Computed values

CHCHCCHCHCHCCO* → CHCHCCHCHCHC* + CO* on Rh(100) by r2SCAN+rVV10//rev-vdW-DF2 (remark: not checked against measurements) -> energy change of the surface reaction, each species adsorbed on its own -0.75 eV